First-principles data

At the rev-vdW-DF2//r2SCAN+rVV10 level, the reaction SiH2Cl2(g) → SiH2Cl* + Cl* (dissociative adsorption) at the two atoms of one dimer (bare Si and bare Si) on 3C-SiC(001) (2×1), H-covered apart from the site (surface supercell of 1.52 nm²) (remark: not checked against measurements) shows a reactant adsorption energy (negative if bound) of -0.48 eV and a reaction energy with the separated reactants as the zero of energy, to the product of -2.69 eV.

At the r2SCAN ΔSCF on HSE06 geometries level, a Hf atom (bonded to 6 O at 2.02 to 2.35 Å and 1 F at 2.17 Å; bonded to the added F; 2.9 Å into the amorphous HfO2 from the interface) at an O vacancy with added F (charge +1; 1.8 Å into the amorphous HfO2 from the interface) in a stack of amorphous HfO₂ film on amorphous InGaZn₄O₇ (remark: atoms' shifts narrowly missed their lab check; one small model of the interface; the frozen core made Hf's shifts 21% too large in test molecules) shows a Hf 4f core-level shift with respect to the mean binding energy in the interior of a-HfO₂ without the defect of 0.27 eV.

At the r2SCAN+rVV10 level, an isolated Ni adatom on Ir(111) under 1.5% biaxial tensile strain (remark: functionals disagree on its spin) shows a nearest Ir neighbor distance at the minimum-energy binding site of 2.41 angstrom, an adatom z coordinate at its ground-state site, with the clean surface's topmost atom at z = 0 of 1.76 angstrom, a Bader charge at the most stable site of 0.34 e, an abs(m_s) of the adatom from Hirshfeld partitioning, lowest-energy adsorption site of 1.04 Bohr magnetons and an energy in the hcp hollow less that in the fcc hollow of -0.064 eV.

According to r2SCAN on HSE06 geometries, a complex of a Ca dopant on a Hf site and a N dopant on an O site in m-hafnium oxide (charge +2, spin 1/2, on the O site with 3 Hf at a mean 2.08 Å, about C1 symmetry, nucleus: N with 2 O at 1.35 to 1.36 Å, 2 Hf at 2.38 to 2.60 Å and 1 Ca at 2.49 Å, part of the defect and with the most spin) (remark: in a test radical the isotropic part was over 25% off the all-electron value) has an a_iso(¹⁴N) of 56.0 MHz and a ¹⁴N anisotropic hyperfine constant b (A∥ = a + 2b) of 38.6 MHz.

At the r2SCAN on r2SCAN+rVV10 geometries level, the reaction La-O + NH3 → La-NH2 + H-O of one molecule with one La-O bond in La₂Si₂O₇ with an amorphous structure (one representative scissile bond (2.43 Å), attacked La centre bound to 8 O, leaving-group O bound to 1 Si and 2 La at 108° and 157° to the scissile bond) (remark: barely checked against measurements; a learned potential made the glass; other bonds change too; probably about 0.2 eV too low, to judge by coupled cluster on molecules; the search is unsure in glasses with a metal; a higher saddle may lie on the way) shows an E_a (from the molecule's lowest state next to the bond) of 0.43 eV.

According to HSE06 ΔSCF on r2SCAN geometries, an O atom (neighbours Ga at 1.89 Å (which has 5 O), Ga at 1.96 Å (5 O), In at 2.33 Å (5 O), In at 2.64 Å (6 O); 2.73 Å from the defect) at interstitial H (charge -1; as H on metal; nearest metals In at 1.9 Å, In at 2.2 Å, In at 2.7 Å, In at 2.8 Å and Ga at 2.9 Å) in amorphous 3:2:1 indium-gallium-zinc oxide (remark: not checked against measurements; a learned potential made the glass; usually not the lowest form at this charge; without the cell's charged background, about 0.2 eV higher per unit of positive charge) has a ΔE_B(O 1s) with respect to the pristine-film O average of -0.23 eV.

At the DFT (r2SCAN) level, titanium aluminide (TiAl) (space group P4/mmm, No. 123) (L1₀, uniaxial compressive stress along [110], all other stress components zero) shows a lowest elastic wave modulus when strained 12% in compression of 0.4 GPa.

According to PBEsol ΔSCF on r2SCAN+rVV10 geometries, a Ga atom (in C2H6Ga; bonded to 2 C, and to 2 O of the surface) of the adsorbed product of the step O-H* + GaMe3 → O-GaMe2* + CH4 on silicon (100) surface (2×1) whose dimers each carry one hydrogen atom and one OH group, with all the groups on the same side of the row (surface coverage 0.85 nm⁻²) (remark: not checked against measurements; the surface is metastable, as it has a lower form; the product may have lower forms) has a Ga 2p3/2 binding energy shift relative to Ga bonded to 3 C in gas-phase trimethylgallium of -1.36 eV.

At the DFT (r2SCAN) level, interstitial Mn in TaN (space group P-6m2) shows a QTAIM atomic charge q(Mn) of -0.17 e, a μ(Mn) of 0.39 Bohr magnetons, a trace of the relaxation volume tensor of 15.1 Å^3, a d_min(Mn-N) of 1.78 angstrom and a d_min(Mn-Ta) of 2.28 angstrom.

According to LAK with a full core hole on r2SCAN geometries, an O atom (neighbours Ga at 1.85 Å (which has 4 O), Ga at 1.95 Å (5 O), Zn at 2.10 Å (4 O), In at 2.24 Å (5 O); 2.92 Å from the defect) at an O vacancy (charge +2; the missing O was bonded to 2 In and 1 Ga; nearest metals In at 2.6 Å, In at 2.6 Å, Zn at 2.8 Å, In at 2.9 Å and Ga at 3.1 Å) in amorphous InGaZnO₄ generated with a cooling rate of 270 K/ps (spectral broadening 1 eV, measured ZnO peak used as the energy calibration standard) (remark: such values missed their lab check; a learned potential made the glass) has a rising-edge energy at 0.25 Mb in the O K-edge absorption spectrum of 532.57 eV, a center of gravity of the O K-edge absorption from 528 to 548 eV of 538.71 eV, a photon energy of the 1st of 3 absorption maxima at the oxygen K edge of 534.7 eV, a photon energy of O K-edge absorption peak 2 of 3 of 540.3 eV and an O K-edge XAS peak energy E_peak (3rd of 3) of 542.9 eV.

At the r2SCAN+rVV10 level, a C atom (in C9H17N2O3Zr; bonded to H, 2 C and Zr; C-C 1.42 to 1.49 Å, C-Zr 2.43 Å; one of 2 alike) of the adsorbed product of the step O-Zr(C5H5)(NMe2)2* + O3 → O-Zr(NMe2)2(C5H5O3)* (earlier: ZrCp(NMe2)3 binds at O-H and loses NMe2 as HNMe2) on α-cristobalite SiO₂(101) surface with 4.9 single silanol groups per nm² (surface coverage 0.61 nm⁻²) (remark: the product may have lower forms) shows a bond distance R(C–H) of 1.08 angstrom and a height above the topmost non-hydrogen atom of the adsorbate-free surface of 2.2 angstrom.

At the PBEsol on HSE06 geometries level, a complex of a Hf dopant on an Al site and a Si dopant on an Al site in corundum (alumina) (charge -1, spin 1/2, about C3 symmetry, nucleus: Si with 3 O at 1.87 Å, part of the defect and with the most spin) (remark: this charge is never the stable one) shows a Voronoi spin population of the atom of 0.444 electrons.

At the r2SCAN+rVV10 level, O₃ on the bare rhenium (0001) surface (adsorbed as the whole molecule, 0.95 per square nanometre) (remark: at best metastable, as a reacted form is lower in r2SCAN+rVV10) shows a surface deformation energy of 0.64 eV, a ΔE_def of the adsorbate of 1.05 eV, an interaction energy of the strained adsorbate and surface in the distortion/interaction analysis of -5.48 eV, an E_ads,nl (nonlocal dispersion part of the adsorption energy) of -0.22 eV, a change in zero-point vibrational energy on adsorption of -0.01 eV and a highest harmonic vibrational frequency of the adsorbate of 794 cm-1.

At the rev-vdW-DF2 level, the band of the symmetric Ti-F stretch of F bonded to two Ti (mixed with the motion of the slab's own bonds; 6 modes per cell) on fluorinated rutile TiO2(110), with 5.2 terminal F and 5.2 bridging F per nm² (simulation cell of 1.1 nm²) (remark: such values missed their lab check in r2SCAN+rVV10; one of several forms of this termination; less sure, as it couples to atoms that were held) shows an intensity-weighted average harmonic wavenumber of 527 cm-1.

At the transition-state theory with Eckart tunneling on ωB97M-V//ωB97X-D3(BJ) level, the gas-phase proton-transfer reaction RuOF₄ + HI → RuOF₃I + HF (remark: this method missed its lab check on rates; part of the path wasn't followed, so the barrier may be higher) shows a log10 k at 100 °C (high-pressure limit, k in cm³ molecule⁻¹ s⁻¹) of -20.3, a log10 k at 200 °C (high-pressure limit, k in cm³ molecule⁻¹ s⁻¹) of -18.7, a log10 k at 300 °C (high-pressure limit, k in cm³ molecule⁻¹ s⁻¹) of -17.7 and a log10 k at 400 °C (high-pressure limit, k in cm³ molecule⁻¹ s⁻¹) of -16.9.

According to HSE06 on r2SCAN geometries, an O atom (bonded to 2 In, 1 Ga and 1 Zn; 2.88 Å from the defect) at an O vacancy (charge +2; the missing O was bonded to 2 In, 1 Ga and 1 Zn; nearest metals Ga at 1.6 Å, Zn at 1.9 Å, In at 2.5 Å, In at 2.7 Å and In at 3.3 Å) in amorphous 2:1:2 indium-gallium-zinc oxide (remark: such values missed their lab check; a learned potential made the glass; includes a lasting rearrangement of the glass) has a ¹⁷O quadrupole coupling constant (C_Q) of -3.21 MHz.

At the binary-encounter-Bethe (BEB) theory on G0W0 levels//ωB97X-D3(BJ) level, gaseous Ti(NMe2)2(OH)2 (name: bis(dimethylamido)dihydroxotitanium) (remark: not checked against measurements) shows a total cross section for ionization by electron impact at 10 eV of 0.514 Å², a total cross section for ionization by electron impact at 12 eV of 1.39 Å², a total cross section for ionization by electron impact at 15 eV of 3.86 Å², a total cross section for ionization by electron impact at 20 eV of 9.37 Å², a total cross section for ionization by electron impact at 30 eV of 17.3 Å² and a total cross section for ionization by electron impact at 50 eV of 24.0 Å².

At the HSE06 on r2SCAN+rVV10 geometries level, PtSSe (Se/Pt/S, bottom to top) atop monolayer ZrS₂, AbC BaC stacking (site letters run upward, cations lowercase and anions uppercase, layers constrained to equal in-plane lattice constants) (remark: not checked against measurements) shows a valence-band maximum (VBM) energy referenced to the upper vacuum level, at a fraction 0.41 of the path from Γ to K of -6.961 eV, a share of the VBM partial charge density in layer 1 from the bottom of 2 %, a share of the VBM partial charge density in layer 2 from the bottom of 98 %, a M-point conduction-band minimum (CBM) measured from the upper-surface vacuum level of -6.022 eV, a layer-projected weight of the conduction band minimum (CBM) on layer 1 from the bottom of 99 % and a layer-projected weight of the conduction band minimum (CBM) on layer 2 from the bottom of 1 %.

According to PBE0-D3(BJ)//ωB97X-D3(BJ), the reactant complex of the gas-phase ligand exchange Al(CH3)2Cl + Si(CH3)3(N(CH3)2) → Al(N(CH3)2)(CH3)2 + SiCl(CH3)3 (singlet spin state) (remark: not checked against measurements) has a H − H(separated reactants) at 298 K of -117.3 kJ mol⁻¹.

At the HSE06 ΔSCF level, a Si atom (bonded to 3 O at 1.70 to 1.91 Å; 0.0 Å from the defect's centre; 1.4 Å into the amorphous SiO2 from the interface) at a regular Si atom (as a self-trapping site) (charge -2; 1.4 Å into the amorphous SiO2 from the interface) in a stack of monoclinic-phase (001) HfO₂ on top of a-SiO₂ (remark: atoms' shifts narrowly missed their lab check; one small model of the interface; atoms move off their sites; the frozen core made Si's shifts 12% too large in test molecules) shows a Si 2p binding energy shift with respect to the same atom without the defect of -1.96 eV.

According to DFT (r2SCAN), a Ga atom (bonded to 4 O; to 5 O without the defect; 3.50 Å from the defect) at an O vacancy (charge +2; the missing O was bonded to 2 In and 1 Zn; nearest metals Zn at 2.4 Å, Zn at 2.6 Å, In at 2.7 Å, In at 3.0 Å and In at 3.1 Å) in amorphous In-Ga-Zn oxide (In:Ga:Zn = 2:1:3) (remark: not checked against measurements; a learned potential made the glass; without the cell's charged background, about 0.2 eV higher per unit of positive charge; with the core hole its sign may differ) has an initial-state chemical shift of the Ga 1s binding energy from its mean in the defect-free film of 0.14 eV and a defect-induced initial-state shift in the Ga 1s binding energy of the same atom of 0.07 eV.

According to RPBE//rev-vdW-DF2, the reaction Me-amd* → CH3NC(CH2)NCH3* + H* on Al/Cu-terminated θ-CuAl2(101) (Me-amd: N,N'-dimethylacetamidinate) (remark: not checked against measurements) has a reaction energy for separately adsorbed reactants and products of 0.84 eV.

At the r2SCAN+rVV10 level, Zn₀.₆₇Mg₀.₃₃O, layered hexagonal, buckling suppressed by constraint, Hf dopant on 4.17% and compensating V_cation on 4.17% of cation sites (fully relaxed, single Zn₂₈Mg₁₆Hf₂O₄₈ SQS) (remark: not checked against measurements) shows an energy difference from the wurtzite phase, E − E_wurtzite of 11.5 meV per formula unit.

At the PBEsol on HSE06 geometries level, a complex of a Cl dopant on an O site and an interstitial F atom in baddeleyite (zirconia) (charge -1, spin 1/2, on the O site with 3 Zr at a mean 2.09 Å, about C1 symmetry, nucleus: Zr with 7 O at 2.06 to 2.28 Å, 3.16 Å from the atom with the most spin) (remark: hardly checked against measurements for such a metal; much of the isotropic part may be the PAW potential's error; the isotropic part is numerically unsure by about 3 MHz; the orbital term is left out, and may be large; the isotropic part lacks core polarization) shows a ⁹¹Zr isotropic hyperfine coupling constant of 17.8 MHz.

At the r2SCAN on HSE06 geometries level, Al on Ga's site next to F on N's site in wurtzite GaN (space group P63mc) (charge +1, spin 1/2, about Cs symmetry, nucleus: Ga with 4 N at 1.94 to 1.95 Å, 3.13 Å from the atom with the most spin, mean of 2 alike) (remark: this charge is never the stable one; the sign means little, as η is near 1) shows a ⁶⁹Ga quadrupolar coupling constant C_Q of -3.56 MHz.

According to harmonic transition-state theory on r2SCAN+rVV10//rev-vdW-DF2, the formation of CHOH* and O* from HCOOH* on the Rh(111) slab with Cp preadsorbed at a surface density of 1.3 nm⁻² (A = 1.57 nm²) (remark: the same calculation in rev-vdW-DF2 missed its lab check on clean surfaces' barriers; any barrier to entering the layer is left out; the slab's lower magnetic state isn't used) has a log10(reaction probability per collision from the gas) at 300 °C, site blocking by the layer ignored of -5.1.

According to LDA + Kubo-Greenwood on PBEsol geometries, randomly placed Hf atoms on Al sites in NiAl (space group Pm-3m) (2.8 per 100 lattice sites, or 6% of the Al sites, atoms at rest, averaged over directions) has a residual (zero-temperature) resistivity of 21.0 μΩ·cm and a residual electrical resistivity normalized by defect concentration of 7.4 μΩ cm per % of sites.

According to rev-vdW-DF2, CH₃CH(CH₃)OH* → CH₃CH(CH₂)OH* + H* on Ru(0001) at a precoverage of 1.3 COD per nm² (1.59 nm² cell, cod: 1,5-cyclooctadiene) (remark: this method missed its lab check on clean surfaces' barriers; the clean surface's cell may differ in width) has a transition-state energy relative to that on the clean surface, both referenced to the gas phase of 0.29 eV.

At the PBEsol on HSE06 geometries level, Mg on C's site next to interstitial H in C (space group Fd-3m) (charge 0, spin 1/2, about Cs symmetry, nucleus: C with 4 C at 1.46 to 1.56 Å, 1.46 Å from the atom with the most spin, mean of 2 alike) shows an isotropic ¹³C hyperfine coupling constant of -8.19 MHz, an anisotropic ¹³C HFC A_aniso (A∥ = A_iso + 2A_aniso) of 1.51 MHz and a Voronoi spin population of the atom of 0.007 electrons.

According to rev-vdW-DF2, the transition state for diffusion of P into the Al-terminated Al3Ti(110) surface (1.4 P atoms/nm², between its most stable site on the surface and that up to 2.15 Å deep) (remark: the saddle leads to a state with a displaced host atom) has a height of P relative to the top atomic plane of the clean surface of -1.09 angstrom, a d_min(P–Al) of 2.30 angstrom, a d_min(P–Ti) of 2.68 angstrom and an atoms-in-molecules (AIM) charge of phosphorus of -2.52 e.

According to DFT (r2SCAN), an O atom (bonded to 3 Ga; 2.87 Å from the defect) at an O vacancy (charge 0; the missing O was bonded to 2 Ga and 1 Zn; nearest metals Ga at 1.2 Å, Ga at 1.5 Å, Zn at 2.7 Å, Ga at 3.5 Å and Zn at 3.6 Å) in amorphous gallium-zinc oxide (2:1 Ga:Zn) (remark: such values missed their lab check; a learned potential made the glass; includes a lasting rearrangement of the glass) has a ¹⁷O quadrupole coupling constant (C_Q) of 5.84 MHz and an asymmetry parameter η of the electric field gradient tensor of 0.21.

At the HSE06 on r2SCAN+rVV10 geometries level, the antipolar Pbca phase of ZrO₂ with Ge and Ti substituted on 3.12% and 3.12% of the cation sites, respectively (fully relaxed, single Zr₃₀GeTiO₆₄ SQS) (remark: not checked against measurements) shows a HOMO offset relative to the polar orthorhombic Pca2_1 phase, with levels aligned at the anions of 0.01 eV and a conduction band minimum relative to that of the polar Pca21 phase (aligned at the anions) of -0.02 eV.